Computed values

r2SCAN+rVV10 gives the copper mercury gallium selenide CuHg$_2$GaSe$_4$ (I$\bar{4}$, no. 82) a stiffness coefficient c$_{16}$ of -0.6 GPa.

r2SCAN meta-GGA predicts that intermetallic Ta$_2$VFe$_3$ (P6$_3$/mmc, no. 194) has a stiffness coefficient c$_{11}$ of 371 GPa, a stiffness coefficient c$_{12}$ of 139 GPa, a stiffness coefficient c$_{13}$ of 117 GPa, a stiffness coefficient c$_{33}$ of 359 GPa and a stiffness coefficient c$_{44}$ of 86.1 GPa.